| compound | system | method | remark | polarisation response to a 1 MV/cm field normal to the film, in the more polarisable sense [μC/cm2] | out-of-plane energy storage density at 1 MV/cm (softer polarity) [J/cm³] |
|---|---|---|---|---|---|
| perovskite CaTiO3 | (001) film at -2% biaxial strain, space group Pm, pseudocubic axes a ≤ b, single domain at 0 K and fixed strain | DFT (LDA) | the same calculation in r2SCAN+rVV10 missed its lab check; seems to include a switch that may be irreversible; the cell is polar, so this may be a frozen ferroelectric's response; r2SCAN+rVV10 missed a lab check of how strain shifts anatase's soft mode; r2SCAN+rVV10 overestimates undoped CaTiO3's permittivity | 37.09 | 3.42 |
| rutile TiO2 supercell (8 formula units) containing 1 oxygen vacancy and 2 Y substituting for Ti | most stable configuration found, (101)-oriented film coherently strained on RuO2, P1 symmetry, axes of the ideal rutile cell, monodomain, 0 K, fixed strain | r2SCAN+rVV10 with PBEsol's Born charges and ε∞ | this method missed its lab check; the rutile cell is partly reconstructed; the cell is polar, so this may be a frozen ferroelectric's response; r2SCAN+rVV10 missed a lab check of how strain shifts anatase's soft mode; undoped rutile TiO2 comes out much too soft | 3.97 | 1.98 |
| rutile TiO2 supercell (8 formula units) containing 1 oxygen vacancy and 2 Ga substituting for Ti | most stable configuration found, (101)-oriented film coherently strained on MoO2, P1 symmetry, axes of the ideal rutile cell, monodomain, 0 K, fixed strain | DFT-PBEsol | the same calculation in r2SCAN+rVV10 missed its lab check; for one orientation of the dopants; r2SCAN+rVV10 missed a lab check of how strain shifts anatase's soft mode; undoped rutile TiO2 comes out much too soft | 4.47 | 2.27 |
| rutile TiO2 with 1 Al for Ti and 1 interstitial H in 8 formula units | lowest arrangement found, (110) film clamped to the lattice of IrO2, space group P1, the ideal rutile cell's axes a ≤ b, single domain at 0 K and fixed strain | DFT-PBEsol | the same calculation in r2SCAN+rVV10 missed its lab check; the cell is polar, so this may be a frozen ferroelectric's response; r2SCAN+rVV10 missed a lab check of how strain shifts anatase's soft mode; undoped rutile TiO2 comes out much too soft | 7.58 | 3.91 |